First-principles data

Crystal  Space group  Method  Cell length a [Å]  c-axis lattice parameter [Å]  Calculated density [g/cm^3]  Average distance from each atom to its closest neighbor [Å]
Y$_{2}$AuO$_{4}$  I4/mmm  DFT (PBEsol)  4.034  11.44  7.827  2.166